DFT results

DFT-r2SCAN predicts that an O atom (bonded to 1 In, 1 Ga and 1 Zn; 3.08 Å from the defect) at interstitial H (charge -1; as H on metal; nearest metals In at 1.9 Å, In at 1.9 Å, Ga at 3.2 Å, Ga at 3.2 Å and Zn at 3.3 Å) in low-density a-InGaZnO4 model with ρ = 4.75 g·cm⁻³ (remark: such values missed their lab check; a learned potential made the glass; usually not the lowest form at this charge; includes a lasting rearrangement of the glass) has a ¹⁷O quadrupole coupling constant (C_Q) of 5.69 MHz and an EFG tensor asymmetry of 0.24.